Calculated properties

Within DD-RSH-CAM, a Li-for-Al substitution (Li(Al)) in Ga₇AlAs₈ (#216) (alloy with an ordered atomic arrangement) is found to have a d_min(Li–As), q = -1 of 2.39 Å and an off-center displacement of Li (charge state -1) of 0.08 Å.